First-principles data

Ge on Hf's site near the interface of monoclinic HfO2(001) on amorphous SiO2, 0.5 Å into the monoclinic HfO2 from interface 2, at a site bonded to 7 O
functional: HSE06
remark: one site in one model; a metastable level; includes a wider rearrangement of the stack; this method missed its lab check; includes rebonding
vertical level above the valence band of monoclinic HfO₂, charge +1 to 0: 2.52 eV
E_relax after vertical transition (+1 → 0): 1.88 eV
mass-weighted displacement ΔQ between charge states +1 and 0: 11.4 amu^½ Å